We ran GGA-PBEsol on orthorhombic V6W5Mo [Immm, no. 71] (remark: without LO-TO splitting) and found that its highest optical phonon frequency at Γ is 315 1/cm.
We ran PET-OMAD-S (machine-learned potential) on tetragonal Ca5Pd4Au [P4/mmm, no. 123] (remark: without LO-TO splitting) and found that its highest optical phonon frequency at Γ is 232 1/cm.
We ran GGA-PBEsol on tetragonal Zr3PdZn2 [P4/mmm, no. 123] (remark: without LO-TO splitting) and found that its highest optical phonon frequency at Γ is 194 1/cm.
We ran GGA-PBEsol on Pt7Ag5 [P2/m] (remark: without LO-TO splitting) and found that its highest optical phonon frequency at Γ is 199 1/cm.
When Au5Zn4Al [P4/mmm] is calculated with GGA-PBEsol (remark: without LO-TO splitting), the highest optical phonon frequency at Γ is 252 1/cm.
When orthorhombic Ba2Sr3Pd [Immm, no. 71] is calculated with GGA-PBEsol (remark: without LO-TO splitting), the highest optical phonon frequency at Γ is 141 1/cm.
We ran GGA-PBEsol on tetragonal Hg5S2Te3 [I-4m2, no. 119] (remark: without LO-TO splitting) and found that its highest optical phonon frequency at Γ is 226 1/cm.
We ran GGA-PBEsol on hexagonal TiNbMo2N4 [P-6m2, no. 187] (remark: without LO-TO splitting) and found that its highest optical phonon frequency at Γ is 630 1/cm.
When TaPt8 [I4/mmm] is calculated with EAM (force field) (remark: without LO-TO splitting), the highest optical phonon frequency at Γ is 145 1/cm.
When orthorhombic ZrMoN2 [Pnma, no. 62] is calculated with GGA-PBEsol (remark: without LO-TO splitting), the highest optical phonon frequency at Γ is 678 1/cm.
When tetragonal Co4PtAl5 [P4/mmm, no. 123] is calculated with PET-OMat-S (machine-learned potential) (remark: without LO-TO splitting), the highest optical phonon frequency at Γ is 389 1/cm.
We ran PET-OMat-S (machine-learned potential) on tetragonal BaAu2InSn [I-4m2, no. 119] (remark: without LO-TO splitting) and found that its highest optical phonon frequency at Γ is 131 1/cm.
We ran MACE-MPA-0 (machine-learned potential) on V4AgTe8 [F-43m] (remark: without LO-TO splitting) and found that its highest optical phonon frequency at Γ is 229 1/cm.
When Fe2CoNi3 [Cmmm] is calculated with MACE-MPA-0 (machine-learned potential) (remark: without LO-TO splitting), the highest optical phonon frequency at Γ is 250 1/cm.
We ran GGA-PBEsol on cubic HfCoNiIn [F-43m, no. 216] (remark: without LO-TO splitting) and found that its highest optical phonon frequency at Γ is 200 1/cm.
We ran GGA-PBEsol on orthorhombic Zr3CAs [Cmcm, no. 63] (remark: without LO-TO splitting) and found that its highest optical phonon frequency at Γ is 613 1/cm.